We ran DFT-LDA on WPbS2Se2 (space group No. 10) (remark: doubtful) and found that its density of states within about 0.2 eV of the Fermi level is 0.355 states/eV per atom.
We ran GGA-PBEsol on MgPb (space group P-6m2) and found that its density of states within about 0.2 eV of the Fermi level is 0.468 states/eV per atom.
We ran PBE+SOC on Hg2SbBr (space group P3m1) (on the lattice of Hg2BiBr) and found that its density of states within about 0.2 eV of the Fermi level is 0.331 states/eV per atom and its mean Fermi velocity is 6.244 10⁵ m/s.
When WTiSe2Te2 (space group P-6m2) is calculated with r2SCAN meta-GGA, the density of states within about 0.2 eV of the Fermi level is 0.339 states/eV per atom.
We ran GGA-PBE on Fe2Ba2OS2F2 (space group No. 139) (-1.2% strain applied along the [001] axis) (remark: doubtful: the average over energy may be far from the value at the Fermi level itself, and can even change the other way) and found that its density of states within about 0.2 eV of the Fermi level is 0.315 states/eV per atom and its spin polarisation near the Fermi level is -49.67 %.
We ran PBE+D3 on InAlPBi (space group No. 156) (keeping the InAlPSb lattice) and found that its density of states within about 0.2 eV of the Fermi level is 0.259 states/eV per atom and its mean Fermi velocity is 3.506 10⁵ m/s.
We ran GGA-PBEsol on the molybdenum boride MoB2 (space group No. 194) ((11-20) biaxial strain, ε = +1.5%) and found that its density of states within about 0.2 eV of the Fermi level is 0.207 states/eV per atom, its energy relative to the unstrained cell is 8.747 meV/atom and its mean in-plane stress, positive in tension is 10.25 GPa.
When the tin germanide Sn3Ge5 (space group No. 6) is calculated with MS2, the density of states within about 0.2 eV of the Fermi level is 0.097 states/eV per atom.
When B82 InNi2 is calculated with SCAN (remark: doubtful: the average over energy may be far from the value at the Fermi level itself, and can even change the other way), the density of states within about 0.2 eV of the Fermi level is 0.651 states/eV per atom.
We ran GGA-PBEsol on the Fe-Co compound FeCo7 (space group No. 187) and found that its density of states within about 0.2 eV of the Fermi level is 0.954 states/eV per atom, its spin polarisation near the Fermi level is -59.57 % and its largest spin moment on one atom is 2.354 μB.
When the titanium vanadium tungsten carbide Ti3VWC5 (space group No. 160) is calculated with GGA-PBE, the density of states within about 0.2 eV of the Fermi level is 0.401 states/eV per atom.
When the Sc-V-Mo compound ScVMo2 (space group No. 10) ((010) biaxial strain, ε = +3%) is calculated with r2SCAN meta-GGA, the density of states within about 0.2 eV of the Fermi level is 0.936 states/eV per atom, the mean Fermi velocity is 3.896 10⁵ m/s, the energy relative to the unstrained cell is 14.77 meV/atom and the mean in-plane stress, positive in tension is 4.223 GPa.
When the Ca-La compound Ca7La (space group No. 187) ((0001) biaxial strain, ε = -2%) is calculated with GGA-PBEsol, the density of states within about 0.2 eV of the Fermi level is 1.464 states/eV per atom, the energy relative to the unstrained cell is 5.886 meV/atom and the mean in-plane stress, positive in tension is -1.071 GPa.
When the hafnium zirconium nitride HfZrN (space group No. 65) is calculated with GGA-PBEsol, the density of states within about 0.2 eV of the Fermi level is 0.461 states/eV per atom.
When C15 Al2Ca (space group No. 227) (at 2 gigapascals) is calculated with PBE+D4, the density of states within about 0.2 eV of the Fermi level is 0.439 states/eV per atom.
When the Ca-In compound CaIn (space group No. 221) (-2% strain applied along the [111] axis) is calculated with LAK, the density of states within about 0.2 eV of the Fermi level is 0.425 states/eV per atom and the mean Fermi velocity is 9.769 10⁵ m/s.
When the vanadium ruthenium cobalt silicide V3RuCo2Si3 (space group No. 44) (+2.4% equibiaxial strain in (001), other strain components zero) is calculated with PW91, the density of states within about 0.2 eV of the Fermi level is 0.545 states/eV per atom.
We ran vdW-DF-C09 on the hafnium titanium nitride HfTiN2 (space group No. 59) (keeping the HfZrN2 lattice) and found that its density of states within about 0.2 eV of the Fermi level is 0.349 states/eV per atom.
We ran GGA-PBEsol on ZnSnSSe (space group No. 123) (keeping the PbZnSSe lattice) and found that its density of states within about 0.2 eV of the Fermi level is 0.233 states/eV per atom and its mean Fermi velocity is 8.039 10⁵ m/s.
We ran AM05 on the lead tin niobium oxide Pb2SnNbO6 (space group No. 123) and found that its density of states within about 0.2 eV of the Fermi level is 0.337 states/eV per atom.
When MnAg2SiO4 (space group No. 164) ((0001) biaxial strain, ε = +4.5%) is calculated with PBE+D3(BJ), the density of states within about 0.2 eV of the Fermi level is 0.244 states/eV per atom, the spin polarisation near the Fermi level is -62.39 %, the largest spin moment on one atom is 2.658 μB and the mean in-plane stress, positive in tension is 13.37 GPa.
We ran GGA-PBE on GeSb2SeTe3 (space group R3m) (remark: doubtful) and found that its density of states within about 0.2 eV of the Fermi level is 0.250 states/eV per atom.
We ran GGA-PBE on the Pt-Al compound Pt3Al4 (space group No. 12) and found that its density of states within about 0.2 eV of the Fermi level is 0.381 states/eV per atom.
We ran DFT-LDA on the niobium platinum silicide NbPtSi (space group No. 216) (at 16 gigapascals) and found that its density of states within about 0.2 eV of the Fermi level is 1.201 states/eV per atom and its mean Fermi velocity is 2.530 10⁵ m/s.
We ran GGA-PBEsol on Ni2PAs (space group No. 187) ((0001) biaxial strain, ε = +2%) and found that its density of states within about 0.2 eV of the Fermi level is 0.561 states/eV per atom, its energy relative to the unstrained cell is 8.704 meV/atom and its mean in-plane stress, positive in tension is 5.277 GPa.
We ran GGA-PBE on HfMo2Si2 (space group I4/mmm) and found that its density of states within about 0.2 eV of the Fermi level is 0.952 states/eV per atom, its Drude plasma energy (mean over directions) is 5.364 eV, its Drude plasma energy (in the basal plane) is 5.271 eV, its Drude plasma energy (along c) is 5.546 eV, its resistivity times mean free path, ρλ (mean over directions) is 8.018 10⁻¹⁶ Ω m² and its resistivity times mean free path, ρλ (in the basal plane) is 7.737 10⁻¹⁶ Ω m².
We ran PBE+D3(BJ) on Zr2SSeTe2 (space group P3m1) (-2% uniaxial strain along [1-100]) (remark: doubtful) and found that its density of states within about 0.2 eV of the Fermi level is 0.259 states/eV per atom.
When the Li-Ag compound LiAg7 (space group No. 225) is calculated with SCAN (remark: doubtful: the k-mesh, or the interpolation on it, may be too coarse), the density of states within about 0.2 eV of the Fermi level is 0.280 states/eV per atom.
When AlB2-type ZrB2 ((0001) biaxial strain, ε = -3.6%) is calculated with PW91, the density of states within about 0.2 eV of the Fermi level is 0.093 states/eV per atom, the energy relative to the unstrained cell is 48.54 meV/atom and the mean in-plane stress, positive in tension is -22.30 GPa.
We ran GGA-PBEsol on the tantalum niobium nitride TaNb4N5 (space group No. 187) (+2% uniaxial deformation along [11-20], cell otherwise fixed) (remark: doubtful) and found that its density of states within about 0.2 eV of the Fermi level is 0.099 states/eV per atom.
When the vanadium niobium nitride VNbN (space group No. 156) is calculated with GGA-PBEsol, the density of states within about 0.2 eV of the Fermi level is 0.474 states/eV per atom and the mean Fermi velocity is 4.595 10⁵ m/s.
We ran r2SCAN meta-GGA on the ruthenium iridium nickel silicide RuIr3Ni2Si3 (space group No. 156) (-2% strain applied along the [0001] axis) and found that its density of states within about 0.2 eV of the Fermi level is 0.654 states/eV per atom.